r²SCAN gives molybdenum replacing germanium (Mo_Ge) in Zr3GeO8 in No. 121 (substitution level 1/4) (remark: doubtful: differences from other cells or methods may come from unequal k-meshes, smearings or other settings) a maximum spin magnetic moment on a single atom of 1.156 μ_B.

optPBE-vdW gives Al2BAs3(010) in No. 44 (slab thickness = 17.1 Å) a computed smallest direct gap of 0.885 eV.

SevenNet-0 (machine-learned potential) predicts that a neutral vacant silicon site (Va_Si) (site 2 of 7) in ordered Sn0.1Ge0.2Si0.7 in No. 1 (30-atom supercell, referenced to the pure elements) has an energy of formation of 1.1 eV.

r²SCAN predicts that HfTiS4 in P21 has a volume per atom of 19 A^3/atom.

HSE06 predicts that the (100) surface of V2Sn in I4/mmm (6.5 Å film) has a work function of 3.8 eV.

HSE03 predicts that ilmenite-type sodium manganese trichloride(10-11) (slab thickness = 10.8 Å) has a computed bandgap energy of 4.6 eV.

HSE06 predicts that intermetallic Mg6CuZn(100) in No. 139 (slab thickness = 11.0 Å) has a work function of 3.9 eV.

PET-OMAD-S (machine-learned potential) predicts that a neutral vacant indium site (Va_In) (site 1 of 3) in Au4In3Sn2Sb (gold indium tin antimonide) in No. 156 (30-atom supercell, referenced to the pure elements) has an energy of formation of 0.9 eV.

r²SCAN predicts that the (010) surface of FeSb2 in Pnnm (16.1 Å film) (remark: doubtful) has a work function of 4.8 eV.

AM05 gives PdPt3Si8 (palladium platinum silicide) in No. 12 (remark: doubtful: it includes the strain energy of another functional's geometry) an enthalpy of mixing ΔH_mix from the Pnnm end members PtSi2 and PdSi2 of -0.214 meV/atom.

rev-vdW-DF2 gives barium replacing strontium (Ba_Sr) (9-fold site) in Sr4Nb3O10 (strontium niobium oxide) in No. 139 (substitution level 1/8) (remark: doubtful: it includes the strain energy of another functional's geometry) a substitutional energy of 0.3 eV.

PBEsol gives YSeS in P1 a Voigt–Reuss–Hill shear modulus of 26.07 GPa, an isotropic Young's modulus in the Voigt–Reuss–Hill (VRH) scheme of 69.50 GPa, an enthalpy of mixing ΔH_mix from the C2/m end members YS2 and YSe2 of 22.78 meV/atom, a Poisson's ratio νH in the Hill approximation of 0.333, a longitudinal acoustic velocity (polycrystalline average) of 4.738 km s⁻¹ and a transverse sound velocity vt of the polycrystalline aggregate of 2.372 km s⁻¹.